Crystal & Space group & Case & Functional & Remark & Quadrupole coupling eQVzz/h of ⁵⁵Mn [MHz] \\
\hline
wurtzite gallium(III) nitride & #186 & Li_Ga–Mn_Ga complex, charge 0, spin 1, about Cs symmetry, nucleus: Mn with 4 N at 1.71 to 1.84 Å, part of the defect and with the most spin & PBEsol on HSE06 geometries & not checked against measurements; the sign means little, as η is near 1 & 14.1 \\